DFT results

## Cs2GeTe3 in C2/m
r²SCAN+rVV10 results
calculated band gap: 0.95 eV

## rhombohedral BiInSe₃ in R3m, rhombohedral
r²SCAN+rVV10 results
volume: 27.2 Å³/atom